Simulation summary

| Crystal | Case | Method | Thickness between the outermost atoms [angstrom] | Mean outward NN displacement Δr around the defect [angstrom] | Maximum displacement of a host atom from its unrelaxed position [angstrom] |
|---|---|---|---|---|---|
| NbWS3Se | neutral Se-on-S antisite (site 2 of 3) in a sheet, 36-atom cell | DFT-r2SCAN | 3.438 | 0.015 | 0.069 |